Simulation summary

Sc3C2F in P-3m1 / HSE06 hybrid DFT / calculated band gap: 1.15 eV
cassiterite (stannic oxide), neutral missing Sn atom (v_Sn), O-rich limit, 24-atom supercell / DFT (PBE) (remark: doubtful: it includes the strain energy of another functional's geometry) / defect formation enthalpy ΔHf: 6.84 eV
ordered Sb2S1.5Te1.5 in #8, atomically thin sheet, thickness 1 layer / PBE+D3(BJ) / calculated minimum direct band gap: 1.019 eV
zirconium diboride, (11-20)-oriented film, around 8 angstroms thick, outermost zirconium swapped out for titanium / DFT (PBEsol) / mean nearest-neighbour distance: 1.975 Å / thickness t measured between outermost atomic centres: 6.078 Å / substituent–host nearest-neighbor distance in the film: 2.408 Å
orthorhombic palladium disulfide, atomically thin sheet, thickness 1 layer / rVV10 / conduction band minimum below the vacuum level: 4.54 eV
zinc silicon nitride in #156, (11-20) facet, 4.6 Å thick film / HSE06@PBE / valence band maximum below the vacuum level: 6.57 eV
Lu1 N3 Sc2 in #164, (10-10) facet, 5.6 Å thick film / DFT (PBEsol) / electron work function: 3.86 eV
Cu3 In1 O2 in #166 / SevenNet-l3i5 (machine-learned potential) (remark: without LO-TO splitting) / highest Γ-point phonon frequency: 589 1/cm
Bi1 Br6 Sb1 in #5 / PBE+D3(BJ) / total (electronic + ionic) dielectric constant: 13.5
WMoTe3Se, sheet / PET-OMAD-S (machine-learned potential) / alloy formation energy referenced to the corresponding WMoTe4 and WMoSe4 sheets: -17.19 meV atom⁻¹
ordered Ga0.5Al0.5P in #8 / PBE+D3(BJ) (remark: doubtful: it includes the strain energy of another functional's geometry) / ΔEf: -0.49 eV atom⁻¹
ordered GaTe0.5S0.5 in #160, atomically thin sheet, 2 ML / rev-vdW-DF2 (remark: doubtful: the gap is so narrow that the bands may be inverted) / electron effective mass: 0.17 mₑ
La2 Pd2 Sn1 Zn1 in #7, neutral missing Sn atom (v_Sn), 24-atom cell, μi = μi(pure element) / DFT (PBEsol) / defect formation enthalpy ΔHf: 2.15 eV
cubic sodium selenoantimonate in #217, neutral missing Se atom (v_Se), 32-atom cell, μi = μi(pure element) / r2SCAN meta-GGA (remark: doubtful: it includes the strain energy of another functional's geometry) / defect formation enthalpy ΔHf: 0.57 eV
C2 Si1 Ta1 in #160, (11-20) facet, 6.4 Å thick film / DFT (PBE) / mean nearest-neighbour distance: 1.894 Å / slab thickness d between the centres of the outermost atoms: 4.885 Å / minimum interatomic distance: 1.800 Å
S1 Se1 Sn1, (110)-oriented film, approx. thickness: 8 Å, orientation: {100} (parent cubic basis), substitution: O for outermost S / HSE06@PBE / valence band maximum below the vacuum level: 6.39 eV